{"compound": "Si dangling bond (backed by three C) with added OH near the interface of SiO2 on the polar faces of 4H-SiC (model 3)", "system": "4H-SiC(0001) Si-face/SiO2, interface no. 1, 0.7 Å on the semiconductor side", "method": "HSE06 hybrid DFT", "remark": "one site in one model; the site was built around H, so may be tight; a lower structure may be missing; its depth differs with its charge; not checked against measurements", "free-radical OH binding energy (positive for binding), total charge 0 unchanged [eV]": 5.43, "binding energy (positive if bound) relative to a free OH radical (Fermi level at the VBM of 4H-SiC) [eV]": 3.88, "binding energy (positive if bound) relative to a free OH radical (Fermi level at mid-gap of 4H-SiC) [eV]": 5.43, "binding energy (positive if bound) relative to a free OH radical (Fermi level at the CBM of 4H-SiC) [eV]": 5.13}
{"compound": "a Si dangling bond (backed by three N) with added OH near the interface of Si3N4 on the polar faces of Al0.25Ga0.75N", "system": "1.0 Å into the amorphous Si3N4 from interface 2, the N face, (000-1), of Al0.25Ga0.75N against Si3N4", "method": "HISS", "remark": "one site in one model; the site was built around H, so may be tight; a lower structure may be missing; not checked against measurements", "free-radical OH binding energy (positive for binding), total charge 0 unchanged [eV]": 5.72, "Eb(OH) relative to the isolated OH radical, Eb > 0 if bound, EF = EV of Al0.25Ga0.75N [eV]": 2.14, "OH-radical binding energy, positive if bound, Fermi level at the gap center of Al0.25Ga0.75N [eV]": 4.44, "OH removal energy to a free OH radical with EF at the Al0.25Ga0.75N conduction-band minimum [eV]": 5.14}